First-principles data

Within DFT-r2SCAN, Sc2TiInC (P4/mmm, tetragonal) is found to have a formation energy of -0.72 eV/atom.
Within r2SCAN+rVV10 shifted to the HSE06 gap, C3H10N2O5 (Pna2_1, orthorhombic) is found to have an onset of direct absorption at 1 per μm of 5.89 eV, a calculated onset above band gap of 0.07 eV, an onset of direct absorption at 10 per μm of 6.17 eV, a direct absorption at 589 nm of 0.00 per μm and an efficiency of an ideal solar cell 0.5 μm thick by direct absorption of 0.0 %.
Within DFT-r2SCAN, TaMnRu2 (Fm-3m, cubic) is found to have a volume of 14.8 Å³/atom.
Rh2In5 (C2/m, monoclinic) was studied in DFT-r2SCAN, where its unscreened plasma energy of free electrons equals 4.07 eV, its least unscreened plasma energy over polarisations equals 3.13 eV, its lowest plasmon equals 12.68 eV, its plasmonic quality −ε1/ε2 at 633 nm equals 0.12, its sunlight absorbed by an opaque piece equals 41 % and its daylight through a 10 nm film equals 24 %.
C22H26CdN8O6 (P-1, triclinic) was studied in r2SCAN+rVV10, where its elastic constant (C45) equals -1.6 GPa, its elastic constant (C46) equals -2.7 GPa and its elastic constant (C56) equals -1.2 GPa.
LiCa2CeTe4 (P2/m) was studied in DFT-HSE06, where its calculated least direct gap equals 1.51 eV.
Within DFT-HSE06, CaFe3O(PO4)3 (P2_1/m, monoclinic) is found to have a sizes of the largest moments within atomic spheres (Fe) of 4.07 μB and a sizes of the largest moments within atomic spheres (O) of 0.12 μB.
Within r2SCAN+rVV10, KPuS2 (R-3m, rhombohedral) is found to have a field gradient Vzz (K) of -1.48 ×10²¹ V/m², a field gradient's asymmetry (K) of 0.02, a quadrupole coupling size (K) of 2.16 MHz, a highest NQR line (K) of 1.08 MHz, a field gradient Vzz (S) of -0.72 ×10²¹ V/m² and a field gradient's asymmetry (S) of 0.44.